Calculated properties

PBEsol on HSE06 geometries gives the complex formed by a Sn-for-Hf substitution and a W-for-Hf substitution (Sn_Hf–W_Hf) in baddeleyite-type hafnium oxide (charge +1, spin 1/2, about C1 symmetry, nucleus: O with 1 W at 1.93 Å and 2 Hf at 2.17 Å, 1.93 Å from the atom with the most spin) an a_iso(¹⁷O) of 3.44 MHz, a uniaxial hyperfine constant b of the oxygen-17 nucleus (A∥ = a + 2b) of -5.82 MHz and a spin density integrated over the atom's Voronoi cell of 0.039 electrons.